{"formula": "Zr4CoCu3Si4As4", "sg": "P-42m", "xc": "r2SCAN", "net moment [μB per atom]": 0.10}